crystal, symmetry, functional, ΔHf [eV/atom]
TmLa2Tl3S6, C2/m, r2SCAN+rVV10, -1.73
InRhBa5, C2/c, r2SCAN meta-GGA, -0.27
CoTlCsI4, P21/m, r2SCAN+U+rVV10, -0.85
SrHfP2O8, C2/c, r2SCAN meta-GGA, -3.08
Ba2PmUO6, Fm-3m, r2SCAN+U, -3.49
CsAsCl4, P21, r2SCAN+rVV10, -1.39
MnLuCsS3, Cmcm, r2SCAN+rVV10, -1.81
NpAg3Cl7, Cm, r2SCAN+rVV10, -1.31
Zr5Si2Bi2, Cmce, r2SCAN meta-GGA, -0.75
sudburyite (PdSb), P63/mmc, r2SCAN meta-GGA, -0.43
Pt12Y3Sb, P4/mmm, r2SCAN meta-GGA, -0.84
WK2Br4Cl2, C2/m, r2SCAN+U+rVV10, -1.39
Rb2PoSe4, C2/m, r2SCAN+rVV10, -0.77
TaHS, P-3m1, r2SCAN+rVV10, -0.76
Ti3Zn2In2, Cmmm, r2SCAN meta-GGA, -0.26
Np3(SH)S5, Cmc21, r2SCAN meta-GGA, -1.63
AgRuSc2, P4/mmm, r2SCAN meta-GGA, -0.52
NaTl2Cr3F12, C2/m, r2SCAN+U, -2.84
Li2TcF7, C2/c, r2SCAN meta-GGA, -2.66
BiSr2F2, I4/mmm, r2SCAN meta-GGA, -2.96
C2H3CuN4, P21/c, r2SCAN+rVV10, -0.03
IrRh2V3, Cmmm, r2SCAN meta-GGA, -0.47
Al5La4Ca, P4/mmm, r2SCAN meta-GGA, -0.34
AuNiSc2, P4/mmm, r2SCAN meta-GGA, -0.65